Task: estimate the r²SCAN result for an O atom (bonded to 2 In and 1 Ga at 1.85 to 2.15 Å) in low-density non-crystalline InGaZnO4 (mass density 4.75 g/cm³) (quenched structure 5, no defects) (remark: such values missed their lab check; a learned potential made the glass).
Answer: C_Q (e²qQ/h) of ¹⁷O 4.73 MHz and EFG asymmetry parameter η 0.09